First-principles data

[RPBE on rescaled rev-vdW-DF2 geometries] TiN(100) with Pd in place of one Ti atom 0.2 Å below the surface (remark: the same calculation in rev-vdW-DF2 missed its lab check on pure metals): ΔE_sub (Pd from Pd(s), Ti to Ti(s)) = 4.39 eV, seg. energy (ref. like site at depth 4.2 Å, negative favors this site) = -1.52 eV
[r2SCAN + harmonic transition-state theory] excess helium atom in a-WN, neglecting quantum-mechanical tunneling, mean for the set of cells (remark: not checked against measurements; for H in metallic glasses such barriers are mostly above the measured ones; a learned potential made the glass; may be off by several orders of magnitude): log₁₀ D (D in m²/s) at 25 °C = -56.9, log₁₀ D (D in m²/s) at 100 °C = -46.8, log₁₀ D (D in m²/s) at 400 °C = -28.8
[r²SCAN] amorphous In-Zn oxide (In:Zn = 1:5), Zn atom (bonded to 4 O; 2.76 Å from the defect) at interstitial H (charge -1; as a hydroxyl; nearest metals Zn at 2.4 Å, Zn at 2.5 Å, Zn at 2.7 Å, Zn at 2.8 Å and In at 2.8 Å) (remark: such values missed their lab check; a learned potential made the glass; it may ionize in a larger cell; metals trap two of the electrons, and in HSE06 such forms are almost never as stable as charge +1; includes a lasting rearrangement of the glass): C_Q (e²qQ/h) of ⁶⁷Zn = -25.7 MHz, asymmetry parameter η of the electric field gradient tensor = 0.35
[r2SCAN + harmonic transition-state theory] O vacancy near the interface of SiO2 on a Si0.5Ge0.5(001) layer strained to the Si lattice, 5.7 Å into the amorphous SiO2 from interface 1, total charge +1, reaction: Si-H-Si → Si-Si + H on a nearby anion (remark: one path at one site in one model; the products have a lower arrangement; only H's modes are counted; no tunnelling; not checked against measurements): deuterium kinetic isotope effect (k_H/k_D) for the backward reaction at 125 °C = 3.7, deuterium kinetic isotope effect (k_H/k_D) for the backward reaction at 400 °C = 2.2
[r²SCAN] w-Zn0.67Mg0.33O with 8.33% Se on the anion sublattice, cell relaxed to zero stress, single Zn32Mg16O44Se4 SQS, all units switched together via the layered hexagonal phase (remark: the same calculation in r2SCAN+rVV10 missed its lab check; real films switch at far lower fields): intrinsic E_c from the steepest slope of the path (forward) = 22.4 MV/cm, intrinsic E_c from the steepest slope of the path (backward) = 19.7 MV/cm
[rev-vdW-DF2] parallel bilayer of CdI2-type ZnCl2 in AbC CaB stacking, stacking order: bottom → top, anions: uppercase (remark: not checked against measurements): ΔE relative to AbC AbC stacking = 46.00 meV per unit cell, d_int (distance between the layers' facing atomic planes) = 3.590 Å
[DD-PBE0 on HSE06 geometries] α-quartz SiO2, complex of an Al atom occupying a Si lattice site and a Sn atom occupying a Si lattice site, charge 0, spin 1/2, about C1 symmetry, nucleus: O with 1 Si at 1.59 Å and 1 Al at 1.69 Å, 2.67 Å from the atom with the most spin (remark: HSE06, which gave the structure, may spread the hole too far): isotropic hyperfine interaction with the oxygen-17 nucleus = -1.74 MHz, electron–nuclear dipolar coupling constant T for ¹⁷O (A∥ = A_iso + 2T) = -4.86 MHz, ¹⁷O C_Q = -3.74 MHz, integrated spin magnetization in the atom's Voronoi volume = 0.024 electrons
[HSE06 (partly with r2SCAN force constants) + T-matrix and Boltzmann transport] 4H-SiC (space group P63mc), Ta atom occupying a C lattice site, 4H phase, k site of the C sublattice, net charge +3, off-center relaxation of Ta to a vacancy–interstitial-type geometry, N_def = 1 x 10^20 cm^-3, no phonon scattering by free electrons or holes (remark: the same calculation in r2SCAN missed its lab check on dopants that give free carriers; the defect's scattering is probably a little low; from a small supercell, whose images affect the defect strongly): average phonon-defect scattering rate at 2 THz due to force-constant changes only = 0.50 ns⁻¹, average phonon-defect scattering rate at 3 THz due to force-constant changes only = 3.1 ns⁻¹, average phonon-defect scattering rate at 4 THz due to force-constant changes only = 14 ns⁻¹, average phonon-defect scattering rate at 6 THz due to force-constant changes only = 300 ns⁻¹, average phonon-defect scattering rate at 8 THz due to force-constant changes only = 200 ns⁻¹, average phonon-defect scattering rate at 12 THz due to force-constant changes only = 230 ns⁻¹
[HSE06 on r2SCAN geometries] heavily iodine-doped β-Ga2O3 (C2/m) with dopants occupying 5.56% of the oxygen sites (3.2×10²¹ atoms/cm³), neutral dopants in periodic images, 3 Ga neighbours, 1 tetrahedral, cell of undoped host at r2SCAN, no SOC (remark: not checked against measurements; the valence band edge is ill-defined): theoretical mean position of the lowest impurity band within the gap above E_VBM = 0.39 eV, theoretical E_IB,bottom − E_V for the lowest impurity band in the gap = 0.06 eV, theoretical top of the lowest impurity band in the gap above the valence band edge = 0.87 eV, lowest gap impurity band occupation = 100 %, I contribution to the lowest impurity band within the band gap = 42 %, weight on atoms neighboring I of the lowest impurity band in the band gap = 7 %
[r2SCAN on HSE06 geometries] diamond cubic Si (space group Fd-3m), complex of substitutional Au and substitutional Se, charge +1, spin 1, about C3v symmetry, nucleus: Si with 4 Si at 2.35 to 2.36 Å, 5.84 Å from the atom with the most spin, mean of 3 alike (remark: the ground state is unsure; the isotropic part lacks core polarization): Fermi-contact hyperfine coupling a for silicon-29 = -6.87 MHz, anisotropic HF interaction constant b for ²⁹Si (defined by A∥ = a + 2b) = -1.49 MHz
[HSE06 (partly with r2SCAN force constants) + T-matrix] zincblende BP, Co atom occupying a B lattice site, defect charge +1, spin magnetic moment 1 μ_B (remark: not checked against measurements; leaves out scattering by the defect's spin or reorientation; rough, as its spin state depends on the k-points): lowest resonance frequency of phonon scattering from scattering phase shifts, sharp and broad resonances alike = 3.2 THz
[HSE06 on r2SCAN geometries] gallium zinc oxide (amorphous, 1 Ga per 2 Zn), Zn atom (bonded to 4 O at 1.95 to 1.98 Å), pristine structure from quench run 4 (remark: such values missed their lab check; a learned potential made the glass; the sign means little, as η is near 1): C_Q (e²qQ/h) of ⁶⁷Zn = -10.8 MHz
[LDA] P42/nmc Hf0.5Zr0.5O2 containing 1.56% uncompensated V_O per O site, in-plane lattice fixed to the polar phase's (001) plane at 0% biaxial strain, most stable orientation of this phase, one Hf16Zr16O63 special quasirandom structure (remark: the same calculation in r2SCAN+rVV10 missed its lab check): energy difference from the polar Pca2_1 film, E − E_film(Pca2_1) = 48.2 meV per formula unit
[r2SCAN+rVV10//rev-vdW-DF2] reaction NH3* + Cl* → NH2* + HCl* on Si-terminated Mo5Si3(110) (remark: the same calculation in rev-vdW-DF2 missed its lab check): E_a relative to separately adsorbed reactants = 1.65 eV
[ωB97M-V/C-PCM//B3LYP-D4] the aqueous cleavage of the Si-Br bond of Si(SiH3)3-Br (a cluster model of silicon after a halogen's etch) by acid hydrolysis with H3O⁺, 1 further explicit water, etchant at 1 mol/L, associative path (remark: this method missed its lab check; no saddle was found, so a constrained structure stands in for it; with so few waters the separated reactants lie too high, so the etchant seems too reactive): ΔG‡(TS1) vs. separated reactants (Si–O formation, 25 °C) = 94.8 kJ/mol, ΔG of TS2 vs. separated reactants (Si–Br cleavage, 25 °C) = 120.3 kJ/mol
[LDA] bilayer with ZrS2 below and HfSSe above, AbC BaC stacking, HfSSe layered Se-Hf-S from the bottom, stacking listed bottom to top, anions in uppercase, layers strained to a common in-plane lattice constant (remark: not checked against measurements): E_VBM − E_vac (top side) = -5.794 eV, conduction band minimum relative to the top vacuum level = -5.581 eV
[HSE06] oxygen vacancy (V_O) close to the interface between amorphous Al2O3 and amorphous SiO2, 6.1 Å into the amorphous SiO2 from interface 1, total charge 0, reaction: among the atoms of Si-Si + H2O, a step that breaks O-H and forms Si-H (remark: one path at one site in one model; a more direct path may be much lower; may include a change elsewhere in the stack; the top is that of the reactants' approach, before the bond breaks; the bond breaks after this top; not checked against measurements): energy of the transition state with respect to the neutral site plus free H2O = -0.32 eV
[transition-state theory with Eckart tunneling on r2SCAN-D4//ωB97X-D3(BJ)] the gas-phase oxidative addition Rh(Me-amd)(CO)2 + H2S → RhH(Me-amd)(SH)(CO)2, Me-amd: N,N'-dimethylacetamidinate (remark: the same calculation in ωB97M-V missed its lab check on rates; may be far slower at low pressure): log₁₀[k_∞(100 °C)/(cm³ molec⁻¹ s⁻¹)] = -20.5, log₁₀[k_∞(200 °C)/(cm³ molec⁻¹ s⁻¹)] = -19.0, log₁₀[k_∞(300 °C)/(cm³ molec⁻¹ s⁻¹)] = -18.0, log₁₀[k_∞(400 °C)/(cm³ molec⁻¹ s⁻¹)] = -17.3
[HSE06] Mg3CdTe4 (space group P-43m), P on Mg's site, an ordered alloy (remark: a charge may not be stable): lowest stable charge state = -2 e
[HSE06] cubic InP (space group F-43m), Ge atom occupying a P lattice site, total magnetization (μB): 1 for q = 0, 0 for q = -1: mass-weighted displacement ΔQ between charge states 0 and -1 = 2.36 amu^½ Å, maximum atomic displacement between charge states 0 and -1 = 0.10 Å
[B3LYP-D4/C-PCM with no outer waters] [Bi(H3SiO4)2(H2O)3]+ in water, roughly square pyramidal, singlet, ligand bound by 2 O, protonated at O ×6; ligand, in any protonation state: silicate: oxygen–hydrogen bond length for the most positive hydrogen = 0.973 Å, ZPE = 442.2 kJ/mol, Bi coordination number = 5
[r²SCAN] amorphous Ga2O3, Ga atom (bonded to 4 O; 3.44 Å from the defect) at interstitial H (charge -1; as H on metal; nearest metals Ga at 1.6 Å, Ga at 1.8 Å, Ga at 3.3 Å, Ga at 3.3 Å and Ga at 3.4 Å) (remark: such values missed their lab check; a learned potential made the glass; usually not the lowest form at this charge): ⁷¹Ga C_Q = -13.4 MHz, asymmetry parameter η of the electric field gradient tensor = 0.32
[rev-vdW-DF2] W_Si in Ti5Si3(0001) (Si/Ti-terminated, site depth 2.6 Å): height of the tungsten atom over the uppermost atoms of the pristine surface = -2.50 Å, Δr(W) relative to the lattice site = 0.20 Å, r(W–nearest Ti) = 2.60 Å, r(W–nearest Si) = 2.72 Å, Bader net atomic charge Q(W) = -1.50 e, maximum host-atom displacement Δr_max = 0.20 Å
[r2SCAN on r2SCAN+rVV10 geometries] wurtzite ZnO(10-10) fluorinated to 11.9 F/nm², C atom (bonded to 3 H and C; one of 2 alike) of intact adsorbed iPrOH, coverage 0.75 × 10¹⁴ cm⁻² (remark: the surface is metastable, as it has a lower form; a bond of the surface opens): atoms-in-molecules (AIM) charge on C in the ground state = 0.04 e, QTAIM charge of C in the presence of the core hole, including the hole's charge = -1.12 e, adsorbate's uptake of Bader electrons in response to core ionisation (overstates the charge transfer) = 0.08, range (max − min) of C 1s shifts over like atoms in the initial-state approximation = 0.27 eV
[PBEsol on r2SCAN geometries] single-layer WSe2, one impact of a neutral 25 eV Xe atom, impacting along the normal, in-plane distances 0.51 Å from the uppermost Se and 1.48 Å from W 1.7 Å below the top, at 0 K (remark: not checked against measurements; one trajectory, not a mean): energy of the relaxed post-impact slab and all outgoing species at rest, relative to the initial slab plus the isolated projectile = 6.38 eV
[optB88-vdW on rev-vdW-DF2 geometries] bare Co(0001) surface, ordered monolayer of the alkyne C20H38 (R-C≡CH → RCC* + ½ H2, R = octadecyl), grafting density 5.44 molecules/nm², 2 per simulation cell (remark: not checked against measurements; uncertain by about 0.2 μB): adsorption-induced change in the spin magnetic moment of the ferromagnetic slab = -1.8 μB per molecule
[PW6B95-D3(BJ)//ωB97X-D3(BJ)] gas-phase abstraction Al(CH3CH(CH3)O)(CH3)2 + CF3 → Al(CH3CH(CH3)O)(CH2)(CH3) + CHF3 (remark: the same calculation in ωB97M-V missed its lab check on activation energies): activation enthalpy ΔH‡ at 298 K for the doublet pathway from isolated reactants = 24.8 kJ/mol
[optB86b-vdW on r2SCAN geometries] IrAl (space group Pm-3m), Ge migration by the vacancy mechanism, on Al's site, paired with a vacancy of Al (remark: not checked against measurements): vacancy–solute binding energy, positive for attraction = 0.37 eV
[r2SCAN+rVV10//rev-vdW-DF2] SiCl3I adsorbed on Ni/Si-terminated NiSi(010) (axes b < a < c) (remark: the same calculation in rev-vdW-DF2 missed its lab check on binding energies): G_ads (harmonic), 10 Pa, 200 °C = 0.59 eV, G_ads (harmonic), 10 Pa, 300 °C = 0.85 eV, G_ads (harmonic), 10 Pa, 400 °C = 1.09 eV
[optB88-vdW//rev-vdW-DF2] the reaction Rh(PF3)* → Rh* + PF3* on Al/Rh-terminated RhAl(110) precovered with 11.9 Al per nm², 1.01 nm² cell (remark: the same calculation in rev-vdW-DF2 missed its lab check on clean surfaces' barriers): intrinsic activation energy of the surface step, from the adsorbed reactant = 0.63 eV, reverse E_a relative to isolated adsorbed products = 0.19 eV, transition-state destabilisation relative to the clean surface, both energies referenced to the gas (positive = less stable) = -2.43 eV
[DD-r2SCAN] rutile TiO2 (space group P42/mnm), interstitial H, net spin 0 μB at charge +1 and 1 μB at charge 0 (remark: depends on the cell's size; the host also self-traps holes; such barriers missed their lab check, and real ones can be far lower): classical barrier for hole capture at charge state 0 (configuration-coordinate diagram) = 1.82 eV
[r2SCAN-D4/SMD//B3LYP-D4] the aqueous cleavage of the Ti-N bond of TiF3-NH2 (a cluster model of the oxidised surface of a nitride of Ti) by HO2⁻ (keeping its O-O bond), 3 further explicit waters, etchant at 1 mol/L, a path on which the metal first binds the new group (remark: this method missed its lab check; the change with temperature is unreliable; the metal has fewer neighbors than in many solids, so may react far more easily than its film; the metal may hold too few waters; ωB97M-V's barriers on metals are below measured ones): log10 of the per-bond transition state theory rate in s⁻¹ at 80 °C in 1 M etchant = 8.2